| compound | symmetry | theory | nearest neighbours (Na–H) [Å] | nearest neighbours (Ca–H) [Å] | nearest neighbours (La–H) [Å] |
|---|---|---|---|---|---|
| NaCaLaH6 | P3 | r²SCAN | 2.27 | 2.28 | 2.38 |